First-principles data

| crystal | system | method | remark | result |
|---|---|---|---|---|
| reaction Rh(CH2CHCHCH2)(Cp)* → Rh(CH2CHCHCH)(Cp)* + H* on Rh(111) precovered with 12.7 H per nm² | slab area 1.57 × 10⁻¹⁴ cm² per cell | harmonic transition-state theory on r2SCAN+rVV10//rev-vdW-DF2 | the same calculation in rev-vdW-DF2 missed its lab check on clean surfaces' barriers; the slab's lower magnetic state isn't used; may be too fast, as any rise to the separated fragments isn't counted | log10 of the reactive sticking coefficient at 300 °C, neglecting site blocking by the layer 0.0 |
| reaction N2* → 2 N* on Si-terminated NbSi2(10-12) precovered with 5.9 N per nm² | slab area 1.53 × 10⁻¹⁴ cm² per cell | harmonic transition-state theory on RPBE//rev-vdW-DF2 | the surface itself rearranges; counts from the reactant's rearranged layer | log10 of the reactive sticking coefficient at 300 °C, neglecting site blocking by the layer -16.7 |
| the reaction Ni(CH2CHCH2)(Cp)* → Ni(CH2CHCH2)* + (Cp)* on Al/Ni-terminated NiAl(110) precovered with 12.8 Al per nm² | 0.94 nm² cell | harmonic transition-state theory on rev-vdW-DF2 | this method missed its lab check on clean surfaces' barriers; the barrier may be far too high, as the path may not begin at the reactant's lowest pose; the saddle has no imaginary mode on a rigid slab; DFT didn't follow the whole path | log10 of the reaction probability per incident gas molecule at 300 °C 0.0 |
| reaction Ru(C2H5)Cp(CO)2* → Ru(C2H5)Cp(CO)* + CO* on Ru(10-15) precovered with 4.1 C2H5 per nm² | slab area 1.69 × 10⁻¹⁴ cm² per cell | harmonic transition-state theory on r2SCAN+rVV10//rev-vdW-DF2 | the same calculation in rev-vdW-DF2 missed its lab check on clean surfaces' barriers; any barrier to entering the layer is left out; may be too fast, as any rise to the separated fragments isn't counted | log10 of the reactive sticking coefficient at 300 °C, neglecting site blocking by the layer 0.0 |
| the reaction HCl* → Cl* + H* on Si-terminated tetragonal WSi2(112) precovered with 8.0 Cl per nm² | 1.24 nm² cell | harmonic transition-state theory on r2SCAN+rVV10//rev-vdW-DF2 | the same calculation in rev-vdW-DF2 missed its lab check on clean surfaces' barriers; the layer has a lower arrangement that the search missed; the surface itself rearranges; counts from the reactant's rearranged layer; may include a further rebuilding of the surface | log10 of the reactive sticking coefficient at 300 °C, neglecting site blocking by the layer -5.6 |
| the reaction HCOOH* → COOH* + H* on Mo(110) precovered with 2.3 (EtCp) per nm² | 1.75 nm² cell | harmonic transition-state theory on r2SCAN+rVV10//rev-vdW-DF2 | the same calculation in rev-vdW-DF2 missed its lab check on clean surfaces' barriers; the barrier may be far too high, as the path may not begin at the reactant's lowest pose; any barrier to entering the layer is left out | log10 of the reactive sticking coefficient at 300 °C, neglecting site blocking by the layer 0.0 |
| *HCOOH → *COOH + *H on CO*-precovered Ir(111), 7.8 CO* nm⁻² | slab area 1.03 × 10⁻¹⁴ cm² per cell | harmonic transition-state theory on RPBE//rev-vdW-DF2 | the layer rearranges into a higher form than its reference, and a lower one may exist; any barrier to entering the layer is left out; the saddle is mainly another motion than the bond's breaking | log10 of the reactive sticking coefficient at 300 °C, neglecting site blocking by the layer -18.1 |
| the reaction AlCpCl2* → AlCpCl* + Cl* on Al/Ru-terminated RuAl(110) | - | harmonic transition-state theory on RPBE//rev-vdW-DF2 | - | log10 of the reaction probability per incident gas molecule at 300 °C 0.0 |
| reaction Si2Cl6* → 2 SiCl3* on Co/Si-terminated CoSi(100) precovered with 1.9 (EtCp) per nm² | slab area 1.56 × 10⁻¹⁴ cm² per cell | harmonic transition-state theory on RPBE//rev-vdW-DF2 | the barrier may be far too high, as the top wasn't joined to the reactant; no saddle, as the path falls straight to the products; may be too fast, as any rise to the separated fragments isn't counted | log10 of the reactive sticking coefficient at 300 °C, neglecting site blocking by the layer -26.2 |
| reaction Al(CH3)3* → Al(CH3)2* + CH3* on Al/Sc-terminated Al3Sc(111) precovered with 2.5 (MeCp) per nm² | slab area 2.03 × 10⁻¹⁴ cm² per cell | harmonic transition-state theory on r2SCAN+rVV10//rev-vdW-DF2 | the same calculation in rev-vdW-DF2 missed its lab check on clean surfaces' barriers; the surface itself rearranges; the layer rearranges into a higher form than its reference, and a lower one may exist; may include a further rebuilding of the surface; any barrier to entering the layer is left out | log10 of the reactive sticking coefficient at 300 °C, neglecting site blocking by the layer -4.4 |
| Rh(CH$_2$CHCH$_2$)(CO)$_2$(ads) → Rh(CH$_2$CCH$_2$)(CO)$_2$(ads) + H(ads) on Si-terminated RhSi(011), MnP structure with axes b < a < c, at an Rh precoverage of 20.2 nm⁻² | slab area 1.58 × 10⁻¹⁴ cm² per cell | harmonic transition-state theory on r2SCAN+rVV10//rev-vdW-DF2 | the same calculation in rev-vdW-DF2 missed its lab check on clean surfaces' barriers; the surface itself rearranges; may be too fast, as any rise to the separated fragments isn't counted | log10 of the reaction probability per incident gas molecule at 300 °C 0.0 |
| the reaction Si2H6* → 2 SiH3* on Si-terminated CoSi2(111) precovered with 6.3 CH2CHCH2 per nm² | 1.12 nm² cell | harmonic transition-state theory on RPBE//rev-vdW-DF2 | the surface itself rearranges; the search may have missed a lower arrangement of the layer; no saddle, and the path may rise further | log10 of the reactive sticking coefficient at 300 °C, neglecting site blocking by the layer -27.8 |
| SiF$_3$N(CH$_3$)$_2$* → N(CH$_3$)$_2$* + SiF$_3$* step on the Si-terminated IrSi(011) surface, indexed with b < a < c | - | harmonic transition-state theory on rev-vdW-DF2 | this method missed its lab check on barriers | log10 of the reaction probability per incident gas molecule at 300 °C -0.2 |
| the reaction SiHCl3* → SiHCl2* + Cl* on Si-terminated tetragonal MoSi2(112) precovered with 19.4 Mo per nm² | 1.24 nm² cell | harmonic transition-state theory on rev-vdW-DF2 | this method missed its lab check on clean surfaces' barriers; no saddle was found on the path; further bonds break past the saddle | log10 of the reaction probability per incident gas molecule at 300 °C 0.0 |
| the reaction Ti(CH3)2Cp2* → Ti(cyclo[CCHCHCHCH])(CH3)2(Cp)* + H* on Si-terminated C54-TiSi2(111) precovered with 8.8 Cl per nm² | 1.82 nm² cell | harmonic transition-state theory on RPBE//rev-vdW-DF2 | the barrier may be far too high, as the path may not begin at the reactant's lowest pose; the surface itself rearranges; counts from the reactant's rearranged layer; the top may be too high, as its layer is in a higher form than the reactant's; may include a further rebuilding of the surface; may be too fast, as any rise to the separated fragments isn't counted | log10 of the reactive sticking coefficient at 300 °C, neglecting site blocking by the layer -39.5 |
| the reaction MoCl4* → MoCl3* + Cl* on Si-terminated Mo3Si(110) precovered with 7.4 Cl per nm² | 1.35 nm² cell | harmonic transition-state theory on r2SCAN+rVV10//rev-vdW-DF2 | the same calculation in rev-vdW-DF2 missed its lab check on clean surfaces' barriers; the layer rearranges into a higher form than its reference, and a lower one may exist; any barrier to entering the layer is left out; may be too fast, as any rise to the separated fragments isn't counted | log10 of the reactive sticking coefficient at 300 °C, neglecting site blocking by the layer -6.8 |
| the reaction Cu(hfac)(cod)* → Cu(CF3C(O)CC(CF3)O)(cod)* + H* on Al-terminated θ-CuAl2(001) precovered with 1.6 CH3CH(CH2)CH3 per nm² | 1.83 nm² cell, cod: 1,5-cyclooctadiene, hfac: hexafluoroacetylacetonate | harmonic transition-state theory on r2SCAN+rVV10//rev-vdW-DF2 | the same calculation in rev-vdW-DF2 missed its lab check on clean surfaces' barriers; the layer has a lower arrangement that the search missed; the layer rearranges into a lower form than its reference; may be too fast, as any rise to the separated fragments isn't counted | log10 of the reactive sticking coefficient at 300 °C, neglecting site blocking by the layer 0.0 |